Computed values

When amorphous La2O3 with one added Sc atom (charge +3, Fermi level at mid-gap, mean over cells' lowest sites) is calculated with r2SCAN+rVV10 on r2SCAN geometries (remark: not checked against measurements; a learned potential made the glass; the glass settled further in some cells), the E_sol (ref. bulk Sc) is -6.85 eV and the insertion energy relative to an isolated Sc atom is -11.04 eV.
When outward diffusion of C at the Ti(0001) surface (1.9 C atoms/nm², from its most stable site 2.15 to 4.3 Å deep to that up to 2.15 Å deep) is calculated with RPBE + harmonic transition-state theory on rescaled rev-vdW-DF2 geometries and vibrations (remark: the same calculation in rev-vdW-DF2 missed its lab check; magnetic, but relaxed without spin; a whole plane shifted sideways, so it may depend on the slab's size), the log₁₀[k(200 °C)/s⁻¹] is -6.2, the log₁₀[k(300 °C)/s⁻¹] is -2.8 and the log₁₀[k(400 °C)/s⁻¹] is -0.4.
We ran rev-vdW-DF2 on r2SCAN+rVV10 geometries on graphene (free-standing) with a divacancy whose 4 rim atoms are N instead of C, plus one Cl atom (remark: r2SCAN+rVV10 missed the one such barrier measured; partly strain, at r2SCAN+rVV10's lattice constant) and found that its transition-state energy E_TS for penetration (isolated-atom reference) is 1.73 eV, its transition-state energy for passing through the sheet, relative to ½ Cl2 is 3.14 eV and its energy relative to an adatom on the pristine sheet, at the transition state for passing through is 2.79 eV.
When the reaction Al(CH3)2Cl* → Al(CH3)2* + Cl* on Al-terminated RuAl(100) precovered with 1.9 chd per nm² (1.61 nm² cell, chd: 1,3-cyclohexadiene) is calculated with rev-vdW-DF2 (remark: this method missed its lab check on clean surfaces' barriers), the intrinsic activation energy of the surface step, from the adsorbed reactant is 0.56 eV and the E_TS relative to the gas-phase reactant is -1.27 eV.
We ran finite-field PBEsol on those unreacted O-H bonds that were held in place (4 per cell) around the step O-Hf(C5H5)2Cl* + H2O → O-Hf(C5H5)2(OH)* + HCl (earlier: HfCp2Cl2 binds at O-H and loses Cl as HCl) on (101) surface of α-cristobalite SiO2 with 4.9 Q³ silanols/nm² (1.6 nm² cell) (remark: not checked against measurements; another conformer than in r2SCAN+rVV10; the product may have lower forms; each bond is taken as a local mode) and found that its summed IR stretch intensity (after the step, E ⊥ surface) is 144 km/mol.
When the etch step (*N)2(*NH)Si(CH3) + H2O(g) → (*N)2(*NH)Si(OH) + CH4(g) (H2O replacing CH3) on β-Si3N4(0001) with NH2 and NH coverages of 6.0 and 6.0 nm⁻² (1.50 nm² cell) is calculated with HSE06-D3(BJ)//r2SCAN+rVV10 with a ωB97M-V cluster correction (remark: r2SCAN+rVV10 missed its lab check on barriers; a lower path may exist; the saddle may be that of another motion), the intrinsic activation barrier (referenced to the adsorbed reactants) is 3.29 eV, the barrier height relative to the separated reactants is 2.81 eV and the reverse barrier height measured from the adsorbed product state is 4.50 eV.
We ran HSE06 on r2SCAN geometries on an O atom (bonded to 3 In and 2 Zn at 1.96 to 2.37 Å) in amorphous indium-zinc oxide (1:3 In:Zn) (defect-free, quenched sample 5) (remark: such values missed their lab check; a learned potential made the glass; the sign means little, as η is near 1) and found that its ¹⁷O quadrupolar coupling constant C_Q is -2.78 MHz.
When an O atom (bonded to 2 In and 1 Ga; 3.35 Å from the defect) at an O vacancy holding one H (charge -1; as H on metal; the missing O was bonded to 1 In and 2 Ga; nearest metals Ga at 1.3 Å, Ga at 1.8 Å, In at 2.4 Å, Ga at 3.1 Å and Ga at 3.6 Å) in amorphous indium-gallium oxide (1:5 In:Ga) is calculated with r²SCAN (remark: such values missed their lab check; a learned potential made the glass; the structure isn't a minimum in HSE06; it may ionize in a larger cell; metals trap two of the electrons, and in HSE06 such forms are almost never as stable as charge +1), the ¹⁷O quadrupolar coupling constant C_Q is 4.25 MHz and the quadrupole asymmetry parameter η is 0.47.
When the band of the bend of OH bonded to two Hf (the lower in wavenumber of 2 such; 3 modes per cell) at the reacting site before the step N-H* + HfCl4 → N-HfCl3* + HCl on amine-functionalized monoclinic HfO2(001) (3.8 bridging NH2 per nm², 3.8 bridging OH per nm²) (1.1 nm² cell) is calculated with r2SCAN+rVV10 (remark: not checked against measurements), the IR intensity per cell with the field normal to the surface is 47 km/mol.
We ran r²SCAN on an O atom (bonded to 1 In and 2 Ga at 1.81 to 2.10 Å) in amorphous indium-gallium oxide (1:2 In:Ga) (defect-free, quenched sample 4) (remark: such values missed their lab check; a learned potential made the glass) and found that its ¹⁷O quadrupolar coupling constant C_Q is 5.83 MHz and its quadrupole asymmetry parameter η is 0.41.
When Nb-doped Rh(110) (one substitutional Nb in the topmost layer) is calculated with rev-vdW-DF2, the Nb height above the topmost atoms of the clean surface is 0.00 Å, the displacement Δr of Nb from its nominal lattice site is 0.00 Å, the nearest-neighbor Nb–Rh distance is 2.55 Å, the Bader effective charge of Nb is 1.22 e and the maximum host-atom displacement Δr_max is 0.05 Å.
We ran HSE on S on C's site in C (space group Fd-3m) (charge +1, spin 1/2, about C3v symmetry, nucleus: C with 4 C at 1.54 to 1.56 Å, 2.83 Å from the atom with the most spin, mean of 3 alike) and found that its A_iso(¹³C) is 12.1 MHz, its b(¹³C) (where A∥ = a + 2b) is 0.92 MHz, its Voronoi spin population of the atom is 0.006 electrons and its s-projected spin magnetization within the atom's PAW sphere is 0.001 electrons.
When an O vacancy near the interface of HfSiO4 on Si(001) (0.7 Å into the amorphous HfSiO4 from interface 2, the lower (001) face of Si against HfSiO4, total charge +1, reaction: H in the O vacancy → the vacancy + H on a nearby anion) is calculated with r2SCAN + harmonic transition-state theory (remark: one path at one site in one model; only H's modes are counted; no tunnelling; not checked against measurements), the forward kinetic isotope effect, k_H/k_D, at 125 °C is 2.0, the forward kinetic isotope effect, k_H/k_D, at 400 °C is 1.7, the k_r,H/k_r,D at 125 °C is 4.5 and the k_r,H/k_r,D at 400 °C is 2.6.
When O on As's site next to Sn on Ga's site in zinc-blende GaAs (space group F-43m) (charge +1, spin 1/2, about C3v symmetry, nucleus: As with 4 Ga at 2.44 to 2.46 Å, 4.81 Å from the atom with the most spin, mean of 3 alike) is calculated with HSE (remark: this charge is never the stable one), the Voronoi spin population of the atom is 0.000 electrons.
We ran HSE on a Si vacancy with added 4 H near the interface of amorphous SiO2 on amorphous InGaZnO4 (1.8 Å into the amorphous SiO2 from interface 1) (remark: one site in one model) and found that its net spin magnetic moment in charge state +1 is 1 μ_B and its peak single-atom spin from Hirshfeld population analysis, on O, in the +1 charge state is 0.59 μ_B.
When scandium interfacial diffusion at the coincidence-lattice interface of Rh(111) against Al-terminated Al2O3(0001) in its α phase (matched at 3:1 surface cells, rotated by 30°, Al2O3 strained by -2.2% and -2.2%) is calculated with RPBE (remark: the same calculation in r2SCAN missed its lab check; an idealized interface; the cell's two interfaces act on each other across the thin layer), the substitutional scandium energy relative to the most stable scandium state there is 0.00 eV and the E(Sc_Rh + V_Rh pair) − E(most stable Sc state there) is 0.47 eV.
We ran ωB97M-V//ωB97X-D3(BJ) on the gas-phase protolysis SiH(N(CH3)2)3 + CH3SH → Si(N(CH3)2)3(SCH3) + H2 (remark: this method missed its lab check on activation energies) and found that its ΔH‡(298 K) relative to separated reactants on the singlet surface is 173.0 kJ mol⁻¹.
We ran ωB97M-V//ωB97X-D3(BJ) on the product adduct in the gas-phase ligand-exchange reaction of TaH2F3 with AlH3 to give TaH3F2 and AlH2F (singlet) (remark: not checked against measurements) and found that its 298 K enthalpy referenced to the isolated reactants is -146.8 kJ mol⁻¹.
We ran binary-encounter-Bethe (BEB) theory on G0W0 levels//ωB97X-D3(BJ) on gaseous SnClBr (name: bromochlorotin) (remark: not checked against measurements) and found that its electron energy at which the ionization cross section peaks is 58 eV.
When an In atom (bonded to 6 O; 3.07 Å from the defect) at an O vacancy holding one H (charge -1; as H on metal; the missing O was bonded to 2 In and 1 Ga; nearest metals Ga at 1.7 Å, In at 1.8 Å, In at 2.2 Å, Ga at 3.1 Å and Ga at 3.4 Å) in amorphous multicomponent oxide with In, Ga and Zn cations in a mole ratio of 3:2:1 is calculated with r²SCAN (remark: such values missed their lab check, which had only other elements; a learned potential made the glass; it may ionize in a larger cell; metals trap two of the electrons, and in HSE06 such forms are almost never as stable as charge +1), the C_Q(¹¹⁵In) is -165 MHz and the quadrupole asymmetry parameter η is 0.78.
When W substituting for Ni at the Σ3 (111)[1-10] symmetric tilt grain boundary in CsCl-type NiAl (3.52 solute atoms per nm²) is calculated with r2SCAN + Landauer transport (remark: this method missed its lab check on pure metals' clean boundaries; may not be converged), the added area-specific resistance vs. the undoped boundary is 0.541 fΩ m², the ASR (area-specific resistance) is 1.24 fΩ m², the ⟨R⟩, average electron reflection probability is 57.3 % and the Landauer conductance divided by cross-sectional area is 0.4619 ×10¹⁵ S/m².
When the band of the C-C stretch of CH bonded to two C and Pt (mixed with the bend of CH bonded to two C and Pt; bend of CH bonded to two C, Ir and Pt; the highest in wavenumber of 3 such; one mode per cell) at the reacting site after the step Pt(MeCp)Me3 → C9H15Pt* + H* (Pt(MeCp)Me3 dissociates at a C-H bond of the ring's methyl) on bare iridium (111) substrate (1.0 nm² cell) is calculated with rev-vdW-DF2 (remark: the product may have lower forms), the mean length of the bonds involved in the stretch is 1.413 Å.
When substitutional Ta on the Hf site paired with an O self-interstitial in HfZrO4 (space group Pc) (polar orthorhombic phase, Hf and Zr in alternate (001) planes, charge -2, spin 1/2, about C1 symmetry, nucleus: Zr with 7 O at 2.03 to 2.30 Å, 3.42 Å from the atom with the most spin) is calculated with HSE (remark: not checked against measurements), the quadrupole interaction constant eQV_zz/h for zirconium-91 is 33.3 MHz and the η is 0.89.
We ran PBEsol on r2SCAN geometries on Ir impurity in TiSi (space group Pnma) (rich limits set by the pure elements or spontaneous vacancies, ignoring other compounds) (remark: the same calculation in r2SCAN missed its lab check; this route is in doubt) and found that its equilibrium E_a for Si-vacancy-assisted diffusion from the ground-state site, Ti-rich is 3.61 eV and its Q (V_Si mechanism, equilibrium, Si-rich, from the most stable site) is 6.30 eV.
We ran r2SCAN+rVV10//rev-vdW-DF2 on the reaction AlCl3* → AlCl2* + Cl* on Al-terminated θ-CuAl2(001) precovered with 1.1 iPr-amd per nm² (1.83 nm² cell, iPr-amd: N,N'-diisopropylacetamidinate) (remark: the same calculation in rev-vdW-DF2 missed its lab check on clean surfaces' barriers) and found that its intrinsic activation energy of the surface step, from the adsorbed reactant is 0.42 eV and its E_TS relative to the gas-phase reactant is -1.67 eV.
When a C atom (bonded to H and 2 C) of intact adsorbed hexafluoroacetylacetone (enol) on hydroxylated hexagonal La2O3(0001), with 10.0 OH per nm² (coverage 0.83 per nm²) is calculated with HSE06 ΔSCF on r2SCAN+rVV10 geometries (remark: its lab check passed, but had no case like this; one of several forms of this termination; the surface is metastable, as it has a lower form; a bond of the surface opens; a little less sure, as it converged slowly), the BE(C 1s) relative to E_vac of the surface prior to adsorption (single-line experimental calibration) is 287.86 eV.
We ran rev-vdW-DF2 on surface-bound atomic phosphorus on niobium (110) (1.6 P atoms/nm², most stable site) and found that its P height above the topmost atoms of the clean surface is 1.68 Å, its nearest-neighbor P–Nb distance is 2.43 Å and its Bader effective charge of P is -1.00 e.
We ran HSE06 ΔSCF on r2SCAN+rVV10 geometries on a Ga atom (in C2H6GaO; bonded to O and C, and to 2 O of the surface) of the adsorbed product of the step O-GaEt2* + H2O → O-GaEt(OH)* + C2H6 (earlier: GaEt3 binds at O-H and loses Et as C2H6) on a-InGaZnO4 (6.9 OH/nm²) (coverage 0.86 per nm²) (remark: its lab check passed, but had no case like this; one small patch, and a learned potential made the glass; the surface is metastable, as it has a lower form; its calibration, in a metal, may not carry over; the product may have lower forms) and found that its BE(Ga 2p3/2) relative to E_vac of the surface prior to adsorption (single-line experimental calibration) is 1122.11 eV.
When Be on Ga's site next to Mg on Ga's site in wurtzite GaN (space group P63mc) (charge -1, spin 1/2, about C1 symmetry, nucleus: N with 1 Be at 1.83 Å, 2 Ga at 1.96 to 1.97 Å and 1 Mg at 2.21 Å, with the most spin) is calculated with PBEsol on HSE06 geometries, the a_iso(¹⁴N) is 11.5 MHz, the ¹⁴N anisotropic hyperfine constant b (A∥ = a + 2b) is 18.3 MHz, the quadrupolar coupling constant C_Q for nitrogen-14 is 1.65 MHz and the Voronoi spin population of the atom is 0.398 electrons.
We ran RPBE on r2SCAN geometries on Cr diffusing by the vacancy mechanism in TiB2 (space group P6/mmm) (on Ti's site, paired with a vacancy of Ti, rich limits set by the pure elements or spontaneous vacancies, ignoring other compounds) (remark: the same calculation in r2SCAN missed its lab check; may not be converged with the cell's size; diffusion in real samples may be far faster) and found that its diffusion activation energy at the equilibrium vacancy concentration under Ti-rich conditions is 9.99 eV and its diffusion activation energy at the equilibrium vacancy concentration under B-rich conditions is 6.89 eV.
We ran rev-vdW-DF2 with HSE06 band edges on substitutional Mn on the Ba site in tetragonal perovskite BaTiO3 (with the pure elements as reservoirs) (remark: the perfect host is probably unstable at 0 K; not checked against measurements) and found that its midgap formation energy is 3.85 eV and its most stable charge state with the Fermi level at midgap is 1 e.
When the aqueous cleavage of the Si-N bond of SiF3-NHSiH3 (a cluster model of silicon nitride) by H3PO4 (1 further explicit water, etchant at 1 mol/L, associative path) is calculated with DLPNO-CCSD(T)/CBS//B3LYP-D4 plus ωB97M-V/SMD solvation (remark: this method missed its lab check), the relative Gibbs energy of intermediate 3 (adduct, 25 °C, separated reactants = 0) is -19.2 kJ mol⁻¹, the Gibbs energy of the fourth transition state relative to the separated reactants, Si-N breaks and 2 H transfers, 25 °C is 30.4 kJ mol⁻¹ and the ΔG of the product complex vs. separated reactants (25 °C) is -43.9 kJ mol⁻¹.